Simulation summary

RPBE+D3 predicts that Si₂SeS₃ (Cm) (remark: doubtful: it includes the strain energy of another functional's geometry) has an energy of mixing from SiSe2 and SiS2 in the Ibam structure of 4.056 meV/atom.